DFT results

* SiO2/4H-SiC stack with (0001) and (000-1) interfaces, C vacancy (charge +2; 3.8 Å into the 4H-SiC from the interface at the Si face (0001) of 4H-SiC; nearest its centre are Si at 2.0 Å, Si at 2.0 Å and Si at 2.0 Å) in a stack: PBEsol on HSE06 geometries (remark: atoms' shifts narrowly missed their lab check; one small model of the interface) initial-state C 1s binding-energy shift caused by the defect (one atom 3.2 Å from the defect's centre, the lower in value of 2 sorts there) 0.97 eV, initial-state C 1s binding-energy shift caused by the defect (one atom 3.2 Å from the defect's centre, the higher in value of 2 sorts there) 1.04 eV, initial-state Si 2p binding-energy shift caused by the defect (one atom 3.6 Å from the defect's centre) 0.75 eV